Computed values

With r2SCAN, we obtain for Mg/Nb co-doped zinc-blende GaN (16.7% Mg and 8.33% Nb, as fractions of cation sites) (stress-free, one quasi-random Ga36Mg8Nb4N48 cell) (remark: not checked against measurements) a lattice constant a of 4.565 Å.
Calculations on polar orthorhombic (Pca21) Hf0.5Zr0.5O2 with Y on 6.25% of the cation sites, compensating vacancies on 1.56% of the O sites and uncompensated vacancies on 1.56% of the O sites (stress-free, one quasi-random Hf15Zr15Y2O62 cell, lowest unconstrained path found for polarization reversal in 32 formula units) with r2SCAN (remark: not checked against measurements; its saddle is one of uniform reversal; a path that begins at a vacancy wasn't tried) yield a switching barrier of 32.8 meV per formula unit.
Calculations on a 3-atom Co cluster on graphene (lowest form found, unreacted with the surface) with rev-vdW-DF2 (remark: the same calculation in r2SCAN+rVV10 missed its lab check) yield a binding energy per atom against isolated adatoms (positive if bound) of 1.24 eV, an energy to detach one atom as an isolated adatom of 1.96 eV, an energy per atom relative to the bulk metal of 2.77 eV and a binding energy per atom against free atoms (positive if bound) of 2.40 eV.
With r2SCAN, we obtain for Li_Zn–H_i in wurtzite ZnO (charge 0, C3v symmetry, atom: the defect's H, with 1 O as neighbours) a distance H···O (to the nearest acceptor that the O-H faces) of 2.59 Å, a distance O···O (to the nearest acceptor that the O-H faces) of 3.34 Å and an angle O-H···O (to the nearest acceptor that the O-H faces) of 135 degrees.
Calculations on a free-standing (010) film of 8 cation layers cut from polar orthorhombic (Pca21) HfO2 (polar axis c, with 2 × (O replaced by 2 F) on each face per 26 Å² cell) with r²SCAN+rVV10 (remark: not checked against measurements) yield a spacing between cation layers 1 and 2 (counted from the surface, mean of both faces) of 2.541 Å, a spacing between cation layers 2 and 3 (counted from the surface, mean of both faces) of 2.652 Å, a spacing between cation layers 3 and 4 (counted from the surface, mean of both faces) of 2.353 Å and a spacing between cation layers 4 and 5 (counted from the surface, mean of both faces) of 2.682 Å.
With rev-vdW-DF2//r²SCAN+rVV10, we obtain for the reaction N-H* + SiMe3(NMe2) → N-SiMe3* + HNMe2 (SiMe3(NMe2) = (dimethylamino)trimethylsilane) on amorphous Si2N2O with 1.7 NH2, 3.4 OH and 3.4 NH per nm² (1.18 nm² cell) (remark: not checked against measurements; its edge-sharing tetrahedra may be unusually reactive; one patch of a glass that a learned potential made; the slab has a lower form) a reaction energy (from the separated reactants to the adsorbed products) of -0.69 eV, a reaction energy (from the separated reactants to the separated products) of -0.38 eV and a desorption energy of the gaseous product of 0.31 eV.
Calculations on the reaction Si2Cl6(g) → Si2Cl5* + Cl* (dissociative adsorption) at the two atoms of one dimer (bare Si and bare Si) on (2×1)-reconstructed Si(001) slab with the remaining surface sites capped by H atoms (2.36 nm² cell) with HSE06-D3(BJ)//r²SCAN+rVV10 (remark: its k-points omit Γ, so the gap may be too wide) yield a calculated gap of the thin slab with its surface states (before the step) of 1.55 eV, a highest occupied level of the slab (before the step, relative to vacuum) of -5.34 eV, a lowest unoccupied level of the slab (before the step, relative to vacuum) of -3.79 eV, a calculated gap of the thin slab with its surface states (at the transition state) of 1.57 eV and a calculated gap of the thin slab with its surface states (with the products adsorbed) of 2.39 eV.
With HSE06, we obtain for P substituting for the C atom at a dangling-bond site (three Si back bonds) near the interface between SiO2 and the polar faces of 4H-SiC (0.9 Å into the 4H-SiC from interface 2, the C face, (000-1), of 4H-SiC against SiO2) (remark: one site in one model) a net spin moment (charge state 0) of 0.00 μB, a length of the P atom's shortest bond, to Si (charge state 0) of 2.171 Å and an intrinsic atomic orbital (IAO) charge of the P atom (charge state 0) of -0.29 e.
Calculations on tetragonal SnP with r²SCAN + SOC + Boltzmann transport (remark: the same calculation in r2SCAN missed its lab check) yield a phonon-limited resistivity at 373 K (along a) of 7.86 μΩ cm, a phonon-limited resistivity at 373 K (along c) of 61.4 μΩ cm and a phonon-limited resistivity at 373 K (averaged over directions) of 11.1 μΩ cm.
Calculations on the gas-phase ion-pair formation e⁻ + CoBr(CO)2 → Co(CO)2⁺ + Br⁻ + e⁻ with CCSD(T)//ωB97X-D3(BJ) (remark: not checked against measurements) yield a thermochemical threshold energy at 0 K of 7.01 eV.
With r²SCAN+rVV10, we obtain for the 180° (100) wall between ferroelectric domains of Pca21 orthorhombic Zr0.75Hf0.25O2 (with the tetragonal pattern kept and the polar layers shifted by half a cell, cations ordered with one Hf in each 12-atom cell) (remark: not checked against measurements) a change in polarization across the wall (with oxygen staying in its cation tetrahedron) of 107.8 μC/cm² and an expansion across the wall of 10 pm.
Calculations on the aqueous cleavage of the Ge-Si bond of Ge(OSiH3)2(SiH3)-SiH3 (a cluster model of SiGe under its native oxide) by F⁻ (3 further explicit waters, etchant at 1 mol/L, associative path) with r²SCAN-D4/SMD//B3LYP-D4 (remark: this method missed its lab check; no saddle was found, so a constrained structure stands in for it) yield a Gibbs energy of the first transition state relative to the separated reactants (Ge-F forms, 25 °C) of 41.9 kJ/mol.